First-principles data

K2GeBr4 in Fdd2 was studied in HSE06, where its calculated min. direct gap equals 4.18 eV and its calculated E_gap with SO coupling equals 4.05 eV.
Within HSE06, C₅H₁₀Cl₂O₂ in Cc is found to have a calculated min. direct gap of 7.22 eV and a calculated E_gap with SO coupling of 7.14 eV.
Within HSE06, C10H14Cl2N2O2Pd in P-1 is found to have a calculated min. direct gap of 4.04 eV and a calculated E_gap with SO coupling of 3.96 eV.
Ag₇NbS₆ in Pc was studied in HSE06, where its calculated min. direct gap equals 1.76 eV and its calculated E_gap with SO coupling equals 1.75 eV.
K₂Sc₂UTe₆ in C2/m was studied in r2SCAN+rVV10, where its calculated min. direct gap equals 0.73 eV.
Within HSE06, SrAuNpTe3 in Cmcm is found to have a calculated min. direct gap of 1.02 eV.
Na₃TlRh₂O₆ in C2/m was studied in HSE06, where its calculated min. direct gap equals 3.08 eV, its calculated E_gap with SO coupling equals 2.68 eV and its calculated direct band gap with SOC equals 3.03 eV.
Within HSE06, TiF₄ in C2/c is found to have a calculated min. direct gap of 7.30 eV and a calculated E_gap with SO coupling of 7.25 eV.
Within HSE06, Na₃Mg₂CoO₆ in C2/m is found to have a calculated min. direct gap of 2.17 eV.
NaCaBiCl6 in P-31c was studied in r2SCAN+rVV10, where its calculated min. direct gap equals 4.57 eV and its calculated E_gap with SO coupling equals 3.47 eV.
Within HSE06, NaCd₂Cl₅ in Cmcm is found to have a calculated min. direct gap of 4.21 eV and a calculated E_gap with SO coupling of 4.10 eV.
Within HSE06, Rb3KO2 in C2/m is found to have a calculated min. direct gap of 3.02 eV and a calculated E_gap with SO coupling of 2.86 eV.